{"compound": "the gas-phase ligand exchange BCl3 + AlH3 → BHCl2 + AlH2Cl", "method": "r2SCAN-D4//ωB97X-D3(BJ)", "remark": "not checked against measurements", "ΔH of reaction at 298 K [kJ/mol]": -89.9}
{"compound": "amorphous Si3N4 with 4.3 NH2 and 4.3 NH per nm²", "system": "reaction N-H* + Hf(MeCp)2Me(OMe) → N-Hf(MeCp)2(OMe)* + CH4 (Hf(MeCp)2Me(OMe) = methoxo(methyl)bis(methylcyclopentadienyl)hafnium) at a full inhibitor layer of butanal (bound by butanal → C4H8O*; 0.9 per nm²), 1.16 nm² cell, gas at 10 Pa", "method": "transition-state theory on r2SCAN+rVV10", "remark": "not checked against measurements; its edge-sharing tetrahedra may be unusually reactive; one patch of a glass that a learned potential made; the slab has a lower form; with estimated vibrations", "lg(r_net / s⁻¹) per site, competing pathways excluded, T = 150 °C": -3.6, "lg(r_net / s⁻¹) per site, competing pathways excluded, T = 250 °C": -3.7, "lg(r_net / s⁻¹) per site, competing pathways excluded, T = 350 °C": -3.8}
{"compound": "clean Mo(110)", "system": "one impact of a neutral 15 eV Ar atom, target at 0 K, bombarded at normal incidence, line of incidence 0.87 Å from Mo in the surface plane and 0.84 Å from Mo 2.1 Å beneath it, depth zero at the highest host atom, negative on the vacuum side", "method": "r2SCAN molecular dynamics", "remark": "one trajectory, not a mean", "substrate kinetic energy E_k at 49.4 fs [eV]": 6.01, "substrate kinetic energy E_k at 63.6 fs [eV]": 4.13, "substrate kinetic energy E_k at 76.3 fs [eV]": 4.10, "substrate kinetic energy E_k at 88.3 fs [eV]": 3.74, "substrate kinetic energy E_k at 111.8 fs [eV]": 2.56, "substrate kinetic energy E_k at 123.4 fs [eV]": 2.30}
{"compound": "Al2O3", "system": "recoiling O atom, corundum structure, bonded to 4 Al, 190-atom cell at 0 K, kicked about 3° off the line of one of its bonds, towards that neighbour, 3° from pointing at a bonded neighbour, 120° from the c axis, on a line that passes 0.1 Å from the Al atom 1.9 Å ahead", "method": "r2SCAN molecular dynamics", "remark": "this method missed its lab check in oxides; from the kinematics of one head-on collision with a free atom", "threshold H ion energy for any lasting displacement damage [eV]": 184, "threshold He ion energy for any lasting displacement damage [eV]": 64.0, "threshold B ion energy for any lasting displacement damage [eV]": 42.6, "threshold F ion energy for any lasting displacement damage [eV]": 41.3, "threshold Ar ion energy for any lasting displacement damage [eV]": 50.2, "threshold As ion energy for any lasting displacement damage [eV]": 70.7}
{"compound": "clean Ge(001)-2×1, strained by +1.5% in its plane", "system": "reaction SiH2Cl2(g) → SiHCl2* + H* (dissociative adsorption) at the two atoms of one dimer (bare Ge and bare Ge), 2.64 nm² cell", "method": "r2SCAN+rVV10", "ΔZPE‡ (transition state minus adsorbed state) [eV]": -0.04, "ZPE contribution to the saddle-point energy relative to the separated reactants [eV]": -0.04, "ΔE_ZPE of adsorption, prior to reaction [eV]": 0.00, "zero-point vibrational energy (ZPVE) correction to the reaction energy of the product relative to the separated reactants [eV]": 0.00}
{"compound": "In-Ga-Zn oxide (amorphous, 3:1:2 metal atomic ratio)", "system": "In atom (bonded to 6 O; 2.72 Å from the defect) at interstitial H (charge +1; as a hydroxyl; nearest metals Zn at 2.5 Å, In at 2.7 Å, Ga at 2.8 Å, Ga at 3.0 Å and In at 3.1 Å)", "method": "r2SCAN meta-GGA", "remark": "such values missed their lab check, which had only other elements; a learned potential made the glass; the structure isn't a minimum in HSE06", "¹¹⁵In quadrupolar coupling constant C_Q [MHz]": 159, "quadrupolar asymmetry parameter η_Q": 0.68}
{"compound": "Si-Si bond oxidation by Br2 in water (silicon cluster model Si(SiH3)F2-SiH3)", "system": "3 additional explicit water molecules, 1 M etchant, single-step oxidation", "method": "PBE0-D3(BJ)/SMD//B3LYP-D4", "remark": "this method missed its lab check; the change with temperature is unreliable", "per-bond log10 TST rate (rate in s⁻¹) for 1 M etchant at T = 80 °C": 0.5}
{"compound": "acetylacetone (enol) adsorbed on amorphous SiO2 with 4.1 OH per nm²", "system": "intact molecule, surface coverage 0.69 nm^-2", "method": "r2SCAN+rVV10", "remark": "one small patch, and a learned potential made the glass; the surface is metastable, as it has a lower form", "Bader net charge on the adsorbed molecule or its fragments [e]": 0.04, "vacuum level shift ΔE_vac due to adsorption [eV]": -0.14}
{"compound": "bare W(110)", "system": "reaction HfCl4 → HfCl3* + Cl* at a full inhibitor layer of benzenethiol (bound by PhSH → C6H5* + S* + ½ H2; 2.0 per nm²), less one molecule per cell,, 1.48 nm² cell", "method": "rev-vdW-DF2//r2SCAN+rVV10", "remark": "not checked against measurements", "E_TS relative to the separated reactants [eV]": -2.17, "activation energy from the adsorbed state [eV]": 0.20, "change in transition-state energy due to the inhibitor (inhibited − uninhibited, most favorable site on each) [eV]": 0.45, "adsorbed-product state energy with respect to the isolated reactants [eV]": -2.68}
{"compound": "reaction of Al(CH3CH(CH2)CH3)3* with CuI* to form Al(CH3CH(CH2)CH3)3I* and Cu* on aluminum-terminated θ-CuAl2(001)", "method": "optB88-vdW//rev-vdW-DF2", "remark": "the same calculation in rev-vdW-DF2 missed its lab check; only an estimate, as no saddle converged; further bonds break past the saddle", "activation barrier with respect to the separately adsorbed reactants [eV]": 1.49}
{"compound": "SF6 adsorbed on bare amorphous InGaZnO4", "system": "coverage 0.86 per nm², intact", "method": "r2SCAN+rVV10", "remark": "one small patch, and a learned potential made the glass", "surface deformation energy [eV]": 0.01, "ΔE_def of the adsorbate [eV]": 0.04, "interaction energy of the deformed adsorbate and surface [eV]": -0.54, "non-local van der Waals contribution to the adsorption energy [eV]": -0.26}
{"compound": "In-Ga-Zn oxide (amorphous, 3:2:1 metal atomic ratio)", "system": "nearest metal to an H on metal at interstitial H (charge -1)", "method": "LAK ΔSCF on r2SCAN geometries", "remark": "not checked against measurements; a learned potential made the glass; without the cell's charged background, about 0.2 eV higher per unit of positive charge; some sites aren't minima in HSE06; most sites probably have a lower form", "In 3d ⟨ΔE_b⟩ over 4 In sites (zero at the mean In binding energy of the film without defects) [eV]": -0.29, "In 3d BE shift vs. the defect-free film's In mean (lowest of 4 In sites) [eV]": -0.47, "ΔBE(In 3d) relative to the In mean in the defect-free film (max of 4 In sites) [eV]": 0.07}
{"compound": "Si-doped SnO2 (P42/mnm, 3.12% of Sn sites substituted, 8.6×10²⁰ cm⁻³)", "system": "neutral dopants in a periodic supercell, undoped r2SCAN lattice parameters", "method": "r2SCAN meta-GGA", "remark": "not checked against measurements", "mean Δa/a_0 (free cell) [%]": -0.398, "relative c-axis expansion expected on cell optimization [%]": -0.500, "linear strain transverse to c on releasing the cell constraint [%]": -0.347, "(Δa/a)/N_dopant [Å³]": -4.62, "calculated ΔE_g from dopant-induced strain only [eV]": 0.143}
{"compound": "rupture of the Si–O bond of Si(OH)2F-OSi(OH)3 (a molecular model of SiO2) on attack by acetic acid in water", "system": "with 3 extra explicit water molecules and 1 M etchant, via an associative route", "method": "PBE0-D3(BJ)/SMD//B3LYP-D4", "remark": "this method missed its lab check", "Gibbs energy ΔG of the post-reactive complex relative to the reactants at infinite separation (25 °C) [kJ/mol]": 37.6}
{"compound": "amorphous Al2O3 capped with amorphous HfO2", "system": "O atom (bonded to 2 Hf at 1.93 to 1.95 Å with an angle of 149°; 5.7 Å from the defect's centre; 4.8 Å into the amorphous HfO2 from the interface) at an O vacancy (charge 0; 1.7 Å into the amorphous HfO2 from the interface) in a stack", "method": "HSE06 ΔSCF", "remark": "atoms' shifts narrowly missed their lab check; one small model of the interface", "O 1s binding energy shift relative to the average inside the defect-free amorphous HfO2 [eV]": -0.40}
{"compound": "amorphous ternary oxide containing indium and zinc in a mole ratio of 5 to 1", "system": "In atom (bonded to 5 O; 2.81 Å from the defect) at an O vacancy holding one H (charge -1; as H on metal; the missing O was bonded to 3 In; nearest metals In at 1.9 Å, In at 2.0 Å, In at 2.4 Å, In at 2.7 Å and Zn at 4.0 Å)", "method": "r2SCAN meta-GGA", "remark": "not checked against measurements; a learned potential made the glass; the structure isn't a minimum in HSE06; it may ionize in a larger cell; metals trap two of the electrons, and in HSE06 such forms are almost never as stable as charge +1; without the cell's charged background, about 0.2 eV higher per unit of positive charge; with the core hole its sign may differ", "initial-state In 1s core-level shift (CLS) from the mean In binding energy in the defect-free film [eV]": -0.02, "defect-induced initial-state shift in the In 1s binding energy of the same atom [eV]": -0.04}